DFT results

DFT-r2SCAN predicts that interstitial O in InZr4N3 (P6_3/mmc, No. 194) has an E_bind (single O interstitial) of 3.13 eV, a relaxation volume of one O interstitial of 9.8 Å^3 and a change in total magnetization of the cell upon insertion of one O atom of 0.00 μ_B.
DFT-r2SCAN predicts that an O self-interstitial in ordered Cd0.8Zn0.2O (R3m, No. 160) (remark: may include the filling of a band) has an E_bind (single O interstitial) of -0.56 eV.
DFT-r2SCAN gives interstitial O in Sc5TiN6 (C2/m) an E_bind (single O interstitial) of -0.17 eV, a relaxation volume of one O interstitial of 14.1 Å^3 and a change in total magnetization of the cell upon insertion of one O atom of 0.00 μ_B.
DFT-r2SCAN gives interstitial O in Zr10Si3Sb3 (P-62m, No. 189) an E_bind (single O interstitial) of 5.57 eV and a relaxation volume of one O interstitial of -6.0 Å^3.
DFT-r2SCAN gives interstitial O in Pd6Al5 (Immm) (remark: with the framework broken) an E_bind (single O interstitial) of 2.87 eV.
r2SCAN+rVV10 predicts that interstitial O in HgSb2 (P-3m1, No. 164) has an E_bind (single O interstitial) of 1.09 eV, a relaxation volume of one O interstitial of 20.9 Å^3 and a change in total magnetization of the cell upon insertion of one O atom of 0.00 μ_B.
DFT-r2SCAN gives interstitial O in Ni2B (I4/mcm, No. 140) an E_bind (single O interstitial) of -1.37 eV, a relaxation volume of one O interstitial of 12.2 Å^3 and a change in total magnetization of the cell upon insertion of one O atom of 0.00 μ_B.
DFT-r2SCAN gives interstitial O in Sn2GeSi (I-42d) (remark: with the framework broken) an E_bind (single O interstitial) of 2.38 eV.
DFT-r2SCAN gives interstitial O in Hf4N5 (I4/m, No. 87) an E_bind (single O interstitial) of 0.42 eV, a relaxation volume of one O interstitial of 15.0 Å^3 and a change in total magnetization of the cell upon insertion of one O atom of 0.00 μ_B.
DFT-r2SCAN gives interstitial O in L12 HfAl3 an E_bind (single O interstitial) of 3.12 eV, a relaxation volume of one O interstitial of 10.6 Å^3 and a change in total magnetization of the cell upon insertion of one O atom of 0.00 μ_B.
DFT-r2SCAN gives interstitial O in V2C (Pbcn, No. 60) an E_bind (single O interstitial) of 3.14 eV, a relaxation volume of one O interstitial of 3.5 Å^3 and a change in total magnetization of the cell upon insertion of one O atom of 0.00 μ_B.
DFT-r2SCAN predicts that interstitial O in LaPd2Pt3 (P6/mmm) has an E_bind (single O interstitial) of 1.32 eV, a relaxation volume of one O interstitial of 5.3 Å^3 and a change in total magnetization of the cell upon insertion of one O atom of 0.00 μ_B.
DFT-r2SCAN gives interstitial O in Ca4Pd3Cu (Pmm2, No. 25) (remark: sensitive to the k-mesh) an E_bind (single O interstitial) of 4.08 eV.
DFT-PBEsol gives interstitial O in V3GaC2 (P6_3/mmc, No. 194) an E_bind (single O interstitial) of 1.55 eV, a relaxation volume of one O interstitial of 5.9 Å^3 and a change in total magnetization of the cell upon insertion of one O atom of 0.00 μ_B.
DFT-r2SCAN gives interstitial O in MnCo2 (P-3m1, No. 164) an E_bind (single O interstitial) of 0.81 eV, a relaxation volume of one O interstitial of 11.6 Å^3 and a change in total magnetization of the cell upon insertion of one O atom of 1.26 μ_B.
DFT-r2SCAN predicts that an O self-interstitial in MgRu2O6 (P4_2/mnm, No. 136) has an E_bind (single O interstitial) of -1.99 eV, a relaxation volume of one O interstitial of 7.0 Å^3 and a change in total magnetization of the cell upon insertion of one O atom of 0.00 μ_B.
r2SCAN+U predicts that interstitial O in Fe11O12 (P-1) has an E_bind (single O interstitial) of -0.54 eV, a relaxation volume of one O interstitial of 22.4 Å^3 and a change in total magnetization of the cell upon insertion of one O atom of 0.00 μ_B.
DFT-r2SCAN gives interstitial O in HgCd3Te4 (I-42m) an E_bind (single O interstitial) of 0.13 eV, a relaxation volume of one O interstitial of 13.0 Å^3 and a change in total magnetization of the cell upon insertion of one O atom of 0.00 μ_B.
DFT-r2SCAN gives an O self-interstitial in PbO2 (Pnma, No. 62) an E_bind (single O interstitial) of -1.17 eV, a relaxation volume of one O interstitial of 14.6 Å^3 and a change in total magnetization of the cell upon insertion of one O atom of 0.98 μ_B.
DFT-r2SCAN predicts that an O self-interstitial in Sr5La5CuNi4O20 (P1, No. 1) has an E_bind (single O interstitial) of -0.72 eV, a relaxation volume of one O interstitial of 10.1 Å^3, a change in total magnetization of the cell upon insertion of one O atom of 0.00 μ_B and an abs(ΔV) for one added O atom of 10.1 Å^3.
DFT-r2SCAN gives interstitial O in Co24Pt5 (I-43m, No. 217) an E_bind (single O interstitial) of 0.81 eV, a relaxation volume of one O interstitial of 8.5 Å^3 and a change in total magnetization of the cell upon insertion of one O atom of 1.05 μ_B.
DFT-r2SCAN predicts that interstitial O in MgZr2N (R-3m, No. 166) has an E_bind (single O interstitial) of 4.91 eV, a relaxation volume of one O interstitial of 7.2 Å^3 and a change in total magnetization of the cell upon insertion of one O atom of 0.00 μ_B.
DFT-r2SCAN predicts that interstitial O in hexagonal NbSi2 has an E_bind (single O interstitial) of 0.44 eV, a relaxation volume of one O interstitial of 7.5 Å^3 and a change in total magnetization of the cell upon insertion of one O atom of 0.00 μ_B.
DFT-r2SCAN gives interstitial O in NbP (I4_1md, No. 109) an E_bind (single O interstitial) of 1.49 eV, a relaxation volume of one O interstitial of 9.3 Å^3 and a change in total magnetization of the cell upon insertion of one O atom of 0.00 μ_B.
DFT-r2SCAN gives interstitial O in GaTi4N3 (P6_3/mmc, No. 194) an E_bind (single O interstitial) of 2.30 eV, a relaxation volume of one O interstitial of 10.1 Å^3 and a change in total magnetization of the cell upon insertion of one O atom of 0.00 μ_B.
DFT-r2SCAN gives interstitial O in In2Mo3O12 (Pbcn) an E_bind (single O interstitial) of -1.06 eV, a relaxation volume of one O interstitial of -36.2 Å^3 and a change in total magnetization of the cell upon insertion of one O atom of 0.00 μ_B.
DFT-r2SCAN gives interstitial O in BaMg6Ge2 (P4/mmm) an E_bind (single O interstitial) of 4.69 eV, a relaxation volume of one O interstitial of -0.2 Å^3 and a change in total magnetization of the cell upon insertion of one O atom of 0.00 μ_B.
DFT-r2SCAN gives interstitial O in NbRhP (Pnma, No. 62) an E_bind (single O interstitial) of 0.35 eV, a relaxation volume of one O interstitial of 9.0 Å^3 and a change in total magnetization of the cell upon insertion of one O atom of 0.00 μ_B.
r2SCAN+rVV10 predicts that interstitial O in Zn2TeSe (P-4m2) has an E_bind (single O interstitial) of 0.32 eV, a relaxation volume of one O interstitial of 8.7 Å^3 and a change in total magnetization of the cell upon insertion of one O atom of 0.00 μ_B.
DFT-r2SCAN gives interstitial O in Zr2TiC2 (C2/m, No. 12) an E_bind (single O interstitial) of 5.91 eV, a relaxation volume of one O interstitial of 0.2 Å^3 and a change in total magnetization of the cell upon insertion of one O atom of 0.00 μ_B.
r2SCAN+U gives an O self-interstitial in Fe2B2O5 (P-1, No. 2) an E_bind (single O interstitial) of 1.48 eV, a relaxation volume of one O interstitial of -6.6 Å^3 and a change in total magnetization of the cell upon insertion of one O atom of 2 μ_B.
DFT-r2SCAN predicts that interstitial O in Ta5Rh (C2/m) has an E_bind (single O interstitial) of 3.04 eV, a relaxation volume of one O interstitial of 7.6 Å^3 and a change in total magnetization of the cell upon insertion of one O atom of 0.00 μ_B.